| Compound | Space group | Case | Functional | Remark | Substitution energy E<sub>sub</sub> [eV] |
|---|---|---|---|---|---|
| ZrSn4S7Se3 | P3m1 | As substituting for Se (site 1 of 3), 1 in 9 | vdW-DF-cx | doubtful: it includes the strain energy of another functional's geometry | 1.6 |
| CaF2-type NiSi<sub>2</sub> | - | W<sub>Ni</sub> defect, 1 in 16 | LDA | doubtful: it includes the strain energy of another functional's geometry | 1.9 |
| In<sub>2</sub>PAs | P4/mmm | Ge<sub>As</sub> defect, 1 in 8 | r²SCAN+SOC | doubtful: it includes the strain energy of another functional's geometry | 0.9 |
| MgAl<sub>2</sub>O<sub>4</sub> | I4<sub>1</sub>/amd | Pd<sub>Mg</sub> defect, 1 in 4 | HSE06 | doubtful: it includes the strain energy of another functional's geometry | 7.5 |
| 4H-ZnS | - | Zr<sub>Zn</sub> defect (site 2 of 2), 1 in 16 | PBEsol | - | 1.3 |
| MgCd<sub>2</sub>Hg<sub>2</sub>Te<sub>5</sub> | Cm | Au<sub>Hg</sub> defect (site 1 of 2), 1 in 6 | r2SCAN | - | 0.9 |
| ZrTi<sub>2</sub>H<sub>4</sub> | Fd-3m | W<sub>Ti</sub> defect, 1 in 16 | HSE06 | doubtful: it includes the strain energy of another functional's geometry | 1.2 |
| TaS<sub>2</sub> | R-3m | Sn<sub>Ta</sub> defect, 1 in 8 | r2SCAN | doubtful: it includes the strain energy of another functional's geometry | 3.1 |
| cubic Laves phase LaAl<sub>2</sub> | Fd-3m | In<sub>Al</sub> defect, 1 in 16 | r2SCAN | - | 0.0 |
| Ti2InN | P63/mmc | Gd substituting for In, 1 in 8 | MACE-MPA-0 (machine-learned potential) | - | 0.7 |
| MoAl<sub>4</sub> | Cm | Ag<sub>Mo</sub> defect (11-fold site), 1 in 6 | HSE06 | - | 1.6 |
| chalcopyrite CuGaTe<sub>2</sub> | - | Mo<sub>Cu</sub> defect, 1 in 16 | PBEsol | - | 3.1 |
| CoPd<sub>3</sub>Si<sub>4</sub> | Pm | Al<sub>Co</sub> defect, 1 in 4 | r2SCAN | - | 1.7 |
| CuBC<sub>4</sub>N<sub>4</sub> | P-43m | Ti<sub>Cu</sub> defect, 1 in 4 | PBEsol | doubtful | -0.1 |
| Cu<sub>2</sub>HgSnSe<sub>2</sub>Te<sub>2</sub> | C2 | S<sub>Se</sub> defect, 1 in 8 | PBEsol | - | -0.1 |
| AgInSnTe4 | I-4 | Nb substituting for Sn, 1 in 5 | PET-OMat-S (machine-learned potential) | - | 0.4 |